Computed values

Crystal & Symmetry & System & Functional & Result \\
\hline
VMn4Si2 & P42nm & - & PBE & largest local magnetic moment (spin contribution) 1.300 μB \\
InAl$_{3}$P$_{2}$As$_{2}$ & Pmm2 & -1.6% strain applied along the [100] axis & GLLB-SC & computed direct band gap 2.178 eV \\